PBEsol gives TaNb3O10 in Pm (remark: doubtful: it includes the strain energy of another functional's geometry) a ΔE_mix vs. Pbam Ta₂O₅ and Pbam Nb₂O₅ of 0.573 meV per atom.